First-principles data

## amorphous oxide of In and Zn in the atomic ratio 2:1, In atom (bonded to 6 O at 2.09 to 2.37 Å), defect-free, quenched sample 3
HSE06 on r2SCAN geometries results
remark: such values missed their lab check, which had only other elements; a learned potential made the glass
¹¹⁵In quadrupolar coupling constant C_Q: -237 MHz

## amorphous In-Ga-Zn-O (In:Ga:Zn = 4:1:1), In atom (bonded to 5 O at 2.03 to 2.53 Å), defect-free, quenched sample 7
HSE06 on r2SCAN geometries results
remark: such values missed their lab check, which had only other elements; a learned potential made the glass
¹¹⁵In quadrupolar coupling constant C_Q: 263 MHz

## amorphous oxide of In and Zn in the atomic ratio 1:2, In atom (bonded to 6 O and 1 H; to 6 O without the defect; 2.19 Å from the defect) at interstitial H (charge -1; as H on metal; nearest metals Zn at 1.6 Å, In at 2.2 Å, Zn at 2.4 Å, In at 3.1 Å and Zn at 3.1 Å)
DFT-r2SCAN results
remark: such values missed their lab check, which had only other elements; a learned potential made the glass; usually not the lowest form at this charge
¹¹⁵In quadrupolar coupling constant C_Q: -119 MHz
asymmetry parameter of the nuclear quadrupole interaction: 0.88

## amorphous In2O3, In atom (bonded to 5 O and 1 H; to 5 O without the defect; 2.02 Å from the defect) at an O vacancy holding one H (charge +1; as H on metal; the missing O was bonded to 4 In; nearest metals In at 2.3 Å, In at 2.4 Å, In at 2.5 Å, In at 2.5 Å and In at 3.0 Å)
HSE06 on r2SCAN geometries results
remark: such values missed their lab check, which had only other elements; a learned potential made the glass; the sign means little, as η is near 1
¹¹⁵In quadrupolar coupling constant C_Q: -101 MHz